Computed values

We ran LDA on Nd-doped monoclinic HfO2 (P21/c) with Nd on 12.5% of cation sites and charge-compensating vacancies on 3.12% of O sites (stress-free, one quasi-random Hf28Nd4O62 cell) (remark: not checked against measurements; the polar phase is strongly distorted) and found that its energy above the polar orthorhombic phase (Pca2_1) is -8.2 meV per formula unit.
We ran r²SCAN on Sn-doped Pbcn Hf0.5Zr0.5O2 (12.5 cat.% Sn) (stress-free, one quasi-random Hf14Zr14Sn4O64 cell) (remark: not checked against measurements) and found that its energy above the polar orthorhombic phase (Pca2_1) is 0.8 meV per formula unit.
We ran LDA on In/Nb co-doped tetragonal HfO2 (P42/nmc) with 3.12% In and 3.12% Nb on the cation sites (stress-free, one quasi-random Hf30InNbO64 cell) (remark: the same calculation in r2SCAN+rVV10 missed its lab check) and found that its energy above the polar orthorhombic phase (Pca2_1) is 64.6 meV per formula unit.
When Sb-doped monoclinic ZrO2 (P21/c) with Sb on 18.8% of cation sites and charge-compensating vacancies on 4.69% of O sites (stress-free, one quasi-random Zr26Sb6O61 cell) is calculated with r2SCAN+rVV10 (remark: not checked against measurements), the energy above the polar orthorhombic phase (Pca2_1) is 7.3 meV per formula unit.
We ran r2SCAN+rVV10 on Gd/Nb co-doped tetragonal ZrO2 (P42/nmc) with 3.12% Gd and 3.12% Nb on the cation sites (stress-free, one quasi-random Zr30GdNbO64 cell) (remark: this method missed its lab check) and found that its energy above the polar orthorhombic phase (Pca2_1) is 19.5 meV per formula unit.
We ran LDA on antipolar orthorhombic (Pbca) ZrO2 with Sm on 6.25% of the cation sites and compensating vacancies on 1.56% of the O sites (stress-free, one quasi-random Zr30Sm2O63 cell) (remark: not checked against measurements) and found that its energy above the polar orthorhombic phase (Pca2_1) is -7.6 meV per formula unit.
When the tetragonal P42/nmc phase of HfO2 with La (6.25% of cation sites) and Y (6.25% of cation sites), charge-balanced by vacancies on 3.12% of the O sublattice (stress-free, one quasi-random Hf28La2Y2O62 cell) is calculated with HSE06 on r2SCAN+rVV10 geometries (remark: the same calculation in r2SCAN+rVV10 missed its lab check; the tetragonal cell is distorted, and is tetragonal only on average), the energy above the polar orthorhombic phase (Pca2_1) is -2.8 meV per formula unit.
When Si-doped tetragonal Hf0.5Zr0.5O2 (P42/nmc) with 9.38% of the cation sites substituted (stress-free, one quasi-random Zr15Hf14Si3O64 cell) is calculated with r2SCAN+rVV10 (remark: this method missed its lab check; the tetragonal cell is distorted, and is tetragonal only on average), the energy above the polar orthorhombic phase (Pca2_1) is -73.7 meV per formula unit.
We ran GGA-PBEsol on P42/nmc-phase HfO2 whose cation sites are 3.12% Co and whose O sites are 1.56% vacant, the vacancies compensating the dopant (stress-free, one quasi-random Hf31CoO63 cell) (remark: the same calculation in r2SCAN+rVV10 missed its lab check) and found that its energy above the polar orthorhombic phase (Pca2_1) is 55.7 meV per formula unit.
When Ce-doped tetragonal HfO2 (P42/nmc) with 3.12% of the cation sites substituted (stress-free, one quasi-random Hf31CeO64 cell) is calculated with HSE06 on r2SCAN+rVV10 geometries (remark: the same calculation in r2SCAN+rVV10 missed its lab check), the energy above the polar orthorhombic phase (Pca2_1) is 70.2 meV per formula unit.
We ran HSE06 on r2SCAN+rVV10 geometries on yttrium and gallium co-doped monoclinic ZrO2 (P21/c) on 6.25% and 6.25% of cation sites respectively, with 3.12% of O sites vacant for charge compensation (stress-free, one quasi-random Zr28Y2Ga2O62 cell) (remark: not checked against measurements) and found that its energy above the polar orthorhombic phase (Pca2_1) is -45.4 meV per formula unit.
When P42/nmc-phase HfO2 whose cation sites are 18.8% Y and whose O sites are 4.69% vacant, the vacancies compensating the dopant (stress-free, one quasi-random Hf26Y6O61 cell) is calculated with HSE06 on r2SCAN+rVV10 geometries (remark: the same calculation in r2SCAN+rVV10 missed its lab check; the polar phase is strongly distorted; the tetragonal cell is distorted, and is tetragonal only on average; nearer to cubic than to tetragonal), the energy above the polar orthorhombic phase (Pca2_1) is -47.9 meV per formula unit.
We ran LDA on antipolar orthorhombic (Pbca) HfO2 with Y on 3.12% of the cation sites and F on 1.56% of the anion sites (stress-free, one quasi-random Hf31YO63F cell) (remark: not checked against measurements) and found that its energy above the polar orthorhombic phase (Pca2_1) is -17.1 meV per formula unit.
When lanthanum and gadolinium co-doped monoclinic ZrO2 (P21/c) on 3.12% and 3.12% of cation sites respectively, with 1.56% of O sites vacant for charge compensation (stress-free, one quasi-random Zr30LaGdO63 cell) is calculated with HSE06 on r2SCAN+rVV10 geometries (remark: not checked against measurements), the energy above the polar orthorhombic phase (Pca2_1) is -43.0 meV per formula unit.
When antipolar o-ZrO2 (Pbca) containing 6.25 cation% Si in successively filled adjacent cation layers perpendicular to [010] of the polar phase (stress-free, Zr30Si2O64 cell) is calculated with r²SCAN (remark: not checked against measurements), the energy above the polar orthorhombic phase (Pca2_1) is 17.4 meV per formula unit.
When antipolar orthorhombic (Pbca) ZrO2 with C on 3.12% of the cation sites (stress-free, one quasi-random Zr31CO64 cell) is calculated with LDA (remark: not checked against measurements), the energy above the polar orthorhombic phase (Pca2_1) is -9.3 meV per formula unit.